Mo3Al (space group Pm-3n), migration of the F interstitial, p(HF) = p(H2) = 1 bar, assuming a dilute solution and no compound formation by r²SCAN + harmonic transition-state theory (remark: not checked against measurements) -> log₁₀ of the permeability Φ (atoms m⁻¹ s⁻¹) at 100 °C -39.9, log₁₀ of the permeability Φ (atoms m⁻¹ s⁻¹) at 400 °C -14.3, log₁₀ of the permeability Φ (atoms m⁻¹ s⁻¹) at 800 °C -2.3
tungsten (space group Im-3m), migration of the S interstitial, P_S2 = 1 bar, hypothetical dilute solution with compound formation suppressed by PBEsol + harmonic transition-state theory on rescaled r²SCAN geometries and vibrations (remark: not checked against measurements; the barrier differs much at the rougher settings that chose the path) -> log₁₀ of the permeability Φ (atoms m⁻¹ s⁻¹) at 100 °C -52.9, log₁₀ of the permeability Φ (atoms m⁻¹ s⁻¹) at 400 °C -21.8, log₁₀ of the permeability Φ (atoms m⁻¹ s⁻¹) at 800 °C -7.3
palladium (space group Fm-3m), migration of the S interstitial, P_S2 = 1 bar, hypothetical dilute solution with compound formation suppressed by r²SCAN + harmonic transition-state theory (remark: not checked against measurements; run without spin, though r2SCAN would give the crystal moments; beyond the dilute limit, so only a formal value) -> log₁₀ of the permeability Φ (atoms m⁻¹ s⁻¹) at 100 °C 8.6, log₁₀ of the permeability Φ (atoms m⁻¹ s⁻¹) at 400 °C 12.5
Ti2AlC (space group P63/mmc), migration of the O interstitial, direction of maximum diffusivity, lying in (001), in 1 bar H2O + 1 bar H2, extrapolated from the dilute limit ignoring compound formation by r²SCAN+rVV10 + harmonic transition-state theory on rescaled r²SCAN geometries and vibrations (remark: not checked against measurements; one saddle of the network is mostly a move of host atoms, with an assumed prefactor; reaching this path from the most stable site may cost more; beyond the dilute limit, so only a formal value) -> log₁₀ of the permeability Φ (atoms m⁻¹ s⁻¹) at 100 °C 25.9, log₁₀ of the permeability Φ (atoms m⁻¹ s⁻¹) at 400 °C 23.5, log₁₀ of the permeability Φ (atoms m⁻¹ s⁻¹) at 800 °C 22.5
Ti2N (space group P42/mnm), F migration by the interstitial mechanism, in the fastest direction, along [001], under 1 bar of F2, as if the solution stayed dilute and no compound formed by r²SCAN + harmonic transition-state theory (remark: not checked against measurements; beyond the dilute limit, so only a formal value) -> log₁₀ of the permeability Φ (atoms m⁻¹ s⁻¹) at 100 °C 53.9, log₁₀ of the permeability Φ (atoms m⁻¹ s⁻¹) at 400 °C 37.7, log₁₀ of the permeability Φ (atoms m⁻¹ s⁻¹) at 800 °C 30.3
iridium (space group Fm-3m), migration of the S interstitial, P_S2 = 1 bar, hypothetical dilute solution with compound formation suppressed by r²SCAN+rVV10 + harmonic transition-state theory on rescaled r²SCAN geometries and vibrations (remark: not checked against measurements; the small cell strains the interstitial, raising its energy; the small cell strains the saddle, raising its energy) -> log₁₀ of the permeability Φ (atoms m⁻¹ s⁻¹) at 100 °C -68.2, log₁₀ of the permeability Φ (atoms m⁻¹ s⁻¹) at 400 °C -30.2, log₁₀ of the permeability Φ (atoms m⁻¹ s⁻¹) at 800 °C -12.4
copper dialuminide (space group I4/mcm), migration of the He interstitial, maximum over directions, along [001], 1 bar of helium, treated as a dilute solid solution with no compound phases by r²SCAN+rVV10 + harmonic transition-state theory on rescaled r²SCAN geometries and vibrations (remark: not checked against measurements) -> log₁₀ of the permeability Φ (atoms m⁻¹ s⁻¹) at 100 °C -24.0, log₁₀ of the permeability Φ (atoms m⁻¹ s⁻¹) at 400 °C -6.1, log₁₀ of the permeability Φ (atoms m⁻¹ s⁻¹) at 800 °C 2.2
ruthenium metal (space group P63/mmc), migration of the N interstitial, fastest direction: [001], at 1 bar NH3 and 1 bar H2, dilute limit, compound formation neglected by PBEsol + harmonic transition-state theory on rescaled r²SCAN geometries and vibrations (remark: the same calculation in r2SCAN missed its lab check on diffusivities) -> log₁₀ of the permeability Φ (atoms m⁻¹ s⁻¹) at 100 °C -24.8, log₁₀ of the permeability Φ (atoms m⁻¹ s⁻¹) at 400 °C -3.2, log₁₀ of the permeability Φ (atoms m⁻¹ s⁻¹) at 800 °C 7.0